Compound	Space group	System	Functional	Remark	Result
tetragonal YGaN2	I41/amd, no. 141	in the unit cell of YAlN2	MS2	doubtful	harmonic mean of the directional hole effective masses 0.632 m₀
rhombohedral LaBiAl2O6	R32, no. 155	sheared by +2.25% between the [1-100] and [0001] axes	DFT (PBEsol)	doubtful: the cells may differ in a second way, such as a distortion that only some of them made, so their differences needn't come from the stated change	harmonic mean of the directional hole effective masses 1.462 m₀; strain energy E_s 0.573 meV per atom; shear stress τ 1.828 GPa
orthorhombic TiGeO4	Pmn21, no. 31	in the unit cell of SnGeO4	DFT (PBE)	-	harmonic mean of the directional hole effective masses 1.713 m₀
tetragonal barium calcium tungstate	I4/m, no. 87	+1.2% (110) biaxial strain	DFT (PBE)	doubtful	harmonic mean of the directional hole effective masses 5.804 m₀
rock-salt cesium bromide	-	-	PBE+D3(BJ)	doubtful	harmonic mean of the directional hole effective masses 1.532 m₀
monoclinic Sc3InAl2N6	Cm, no. 8	+1.5% (001) biaxial strain	DFT (PBEsol)	doubtful	harmonic mean of the directional hole effective masses 0.630 m₀
Bi2BAlO6	P4/mmm	-	DFT (PBE)	-	harmonic mean of the directional hole effective masses 1.185 m₀
CdZnW2O8	P2	-	DFT (PBEsol)	doubtful	harmonic mean of the directional hole effective masses 1.069 m₀